DFT results

compound; symmetry; theory; mean atomic volume [Å³/atom]
GaAl2N3; #119; DFT (PBEsol); 11